Compound & Symmetry & Method & Result \\
\hline
Dy2Mn12P7 & P-6 & r2SCAN meta-GGA & average Bader charge of Dy 1.57 e; average Bader charge of Mn 0.58 e; average Bader charge of P -1.45 e \\
Mg$_{3}$Ni$_{7}$As$_{4}$ & C2/m, no. 12 & r2SCAN meta-GGA & average Bader charge of Mg 1.65 e; average Bader charge of Ni -0.23 e; average Bader charge of As -0.84 e \\
RbLiN$_{2}$H$_{4}$S$_{2}$O$_{6}$ & P$\bar{1}$, no. 2 & r2SCAN meta-GGA & average Bader charge of Rb 0.91 e; average Bader charge of Li 0.91 e; average Bader charge of N -1.39 e; average Bader charge of H 0.46 e; average Bader charge of S 3.90 e; average Bader charge of O -1.45 e \\
NbPd$_{6}$Cu$_{5}$ & Cmmm, no. 65 & r2SCAN meta-GGA & average Bader charge of Nb 1.53 e; average Bader charge of Pd -0.40 e; average Bader charge of Cu 0.17 e \\
Ta$_{3}$Nb$_{6}$Rh & P2$_{1}$/m, no. 11 & r2SCAN meta-GGA & average Bader charge of Ta -0.07 e; average Bader charge of Nb 0.26 e; average Bader charge of Rh -1.38 e \\
Hf2ZrNiPt2Al3 & Amm2 & r2SCAN meta-GGA & average Bader charge of Hf 1.73 e; average Bader charge of Zr 1.67 e; average Bader charge of Ni -3.17 e; average Bader charge of Pt -3.01 e; average Bader charge of Al 1.35 e \\
Zr$_{2}$CuSi$_{4}$ & Cmcm, no. 63 & r2SCAN meta-GGA & average Bader charge of Zr 1.46 e; average Bader charge of Cu -0.28 e; average Bader charge of Si -0.66 e \\
RbCo$_{2}$PdBr$_{8}$ & P$\bar{1}$, no. 2 & r²SCAN+U+rVV10 & average Bader charge of Rb 0.88 e; average Bader charge of Co 1.07 e; average Bader charge of Pd 0.68 e; average Bader charge of Br -0.46 e \\
PmSCl & P2$_{1}$/c, no. 14 & r²SCAN+rVV10 & average Bader charge of Pm 2.03 e; average Bader charge of S -1.26 e; average Bader charge of Cl -0.76 e \\
RbNaGeO3 & Pna21 & r2SCAN meta-GGA & average Bader charge of Rb 0.85 e; average Bader charge of Na 0.88 e; average Bader charge of Ge 2.39 e; average Bader charge of O -1.37 e \\
Rb$_{2}$PbPu$_{3}$O$_{12}$ & P$\bar{1}$, no. 2 & r²SCAN+U & average Bader charge of Rb 0.91 e; average Bader charge of Pb 1.51 e; average Bader charge of Pu 2.76 e; average Bader charge of O -0.97 e \\
BiCdIrO$_{6}$ & P$\bar{3}$1c, no. 163 & r2SCAN meta-GGA & average Bader charge of Bi 2.36 e; average Bader charge of Cd 1.43 e; average Bader charge of Ir 2.20 e; average Bader charge of O -1.00 e \\
MgCrP$_{2}$O$_{7}$ & P$\bar{1}$, no. 2 & r²SCAN+U & average Bader charge of Mg 1.79 e; average Bader charge of Cr 1.54 e; average Bader charge of P 3.89 e; average Bader charge of O -1.59 e \\
Mg$_{3}$Pd$_{2}$Hg$_{3}$ & P$\bar{6}$2m, no. 189 & r2SCAN meta-GGA & average Bader charge of Mg 1.59 e; average Bader charge of Pd -1.43 e; average Bader charge of Hg -0.63 e \\
Ca$_{3}$Ga$_{2}$Sn$_{4}$ & C2/m, no. 12 & r2SCAN meta-GGA & average Bader charge of Ca 1.38 e; average Bader charge of Ga -0.32 e; average Bader charge of Sn -0.87 e \\
Sr$_{3}$RhSn$_{3}$ & C2/m, no. 12 & r2SCAN meta-GGA & average Bader charge of Sr 1.34 e; average Bader charge of Rh -1.18 e; average Bader charge of Sn -0.95 e \\
Ag$_{4}$SbS$_{4}$ & Cmcm, no. 63 & r2SCAN meta-GGA & average Bader charge of Ag 0.44 e; average Bader charge of Sb 1.33 e; average Bader charge of S -0.77 e \\
Ca2GaNbO6 & C2/m & r2SCAN meta-GGA & average Bader charge of Ca 1.61 e; average Bader charge of Ga 2.04 e; average Bader charge of Nb 2.85 e; average Bader charge of O -1.35 e \\
MgNiP$_{2}$O$_{7}$ & C2, no. 5 & r²SCAN+U & average Bader charge of Mg 1.79 e; average Bader charge of Ni 1.44 e; average Bader charge of P 3.91 e; average Bader charge of O -1.58 e \\
ScZrAg$_{6}$ & C2/m, no. 12 & r2SCAN meta-GGA & average Bader charge of Sc 1.62 e; average Bader charge of Zr 1.62 e; average Bader charge of Ag -0.54 e \\
YHf$_{2}$Pd$_{9}$ & P4/mmm, no. 123 & r2SCAN meta-GGA & average Bader charge of Y 1.72 e; average Bader charge of Hf 1.84 e; average Bader charge of Pd -0.60 e \\
L12 MnPd$_{3}$ & Pm$\bar{3}$m, no. 221 & r2SCAN meta-GGA & average Bader charge of Mn 0.98 e; average Bader charge of Pd -0.33 e \\
SrPd$_{6}$Sb$_{4}$ & P$\bar{6}$m2, no. 187 & r2SCAN meta-GGA & average Bader charge of Sr 1.38 e; average Bader charge of Pd -0.36 e; average Bader charge of Sb 0.19 e \\
K$_{2}$CoP$_{4}$O$_{12}$ & Cc, no. 9 & r²SCAN+U & average Bader charge of K 0.90 e; average Bader charge of Co 1.52 e; average Bader charge of P 3.87 e; average Bader charge of O -1.57 e \\